{"formula": "Al(CH3)2 adsorbed on the mixed aluminum/nickel-terminated (110) face of NiAl already covered with 3.2 CH2CHCH2 species per square nanometer", "case": "0.94 nm² cell", "xc": "rev-vdW-DF2", "remark": "this method missed its lab check on clean surfaces", "energy of formation from Al(s), CH4(g) and H2(g) [eV]": 0.40, "change in E_ads with respect to the pristine surface (positive = less strongly bound) [eV]": 0.19}
{"formula": "H2 at Al-terminated ZrAl3(110) (D0₂₃ phase)", "xc": "rev-vdW-DF2", "ZPE change on adsorption [eV]": 0.03, "Bader net charge Q_ads [e]": -0.02, "change in work function due to adsorption of one adsorbate per 1.47 nm² [eV]": -0.01, "highest unscaled harmonic adsorbate frequency ω_max [cm⁻¹]": 4258}